Simulation summary

With DFT-PBEsol, we obtain for HfSi2Ti3 in Fmm2, orthorhombic a cell volume per atom of 16.0 Å^3/atom.
With DFT-PBEsol, we obtain for KCNTe in Pbcm a formation energy from the elements of -0.14 eV atom⁻¹.
Calculations on cubic ZrCuF6 in Fm-3m with PBEsol+DMFT yield a largest local d moment surviving at long times in the paramagnet of 0.960 Bohr magnetons and an instantaneous d-shell moment (maximum over sites) of 0.982 Bohr magnetons.
Calculations on Ag4BaY in F-43m, cubic with r²SCAN-L yield a formation energy from the elements of -0.07 eV atom⁻¹.
Calculations on TaW2Ti4Mo2 in C2/m with DFT-HSE06 yield a calculated VBM–CBM gap of 0.00 eV.
Calculations on FeCo9Pt2 in P3m1 with DFT-r2SCAN yield a cell volume per atom of 11.9 Å^3/atom.
Calculations on NaAgO2 in Pmmm with TPSS yield an electron effective mass of 0.61 m₀.
Calculations on Pb2ZrTiN4 in P4mm (on the lattice of Ba2ZrTiN4) with DFT-HSE06 yield a calculated Eg (direct) of 1.042 eV.
With PET-OMat-S+D3(BJ) (machine-learned potential), we obtain for LiRhTlV in F-43m, cubic (on the lattice of LiTaRhTl) a vL (polycrystal) of 3.293 km/s, a speed of sound (shear waves, polycrystal) of 1.074 km/s and a Debye temperature from elastic constants of 145.3 K.
Calculations on MoSe3SnTe in Pm, monoclinic with r²SCAN+rVV10 yield a formation energy from the elements of -0.23 eV atom⁻¹.
With DFT-r2SCAN, we obtain for Ge2Ni3SiTi3 in Imm2, orthorhombic a cell volume per atom of 14.6 Å^3/atom.
Calculations on SeTeZr in P2/m, monoclinic with rev-vdW-DF2 (remark: doubtful: it relaxed to a cell whose proportions differ from the given one's by over 8%) yield a calculated VBM–CBM gap of 0.00 eV.
Calculations on MgPb4S5 in R-3m (-1.5% uniaxial strain along [11-20], other dimensions held) with DFT-HSE06 yield a calculated Eg (direct) of 1.034 eV, a strain energy of 1.792 meV per atom and a tension-positive uniaxial stress of -1.483 GPa.
With DFT-r2SCAN, we obtain for Co6SeSnTe in I4mm, tetragonal (spins ferromagnetic) (remark: doubtful) a formation energy from the elements of 0.10 eV atom⁻¹.
With MACE-MPA-0 (machine-learned potential), we obtain for Mg3Y4Fe2 in P2/m a formation energy from the elements of -0.04 eV atom⁻¹.
Calculations on NbW3S3Se5 in P3m1 with TPSS yield an electronic density of states near the Fermi level (within about 0.4 eV) of 0.232 states/eV per atom.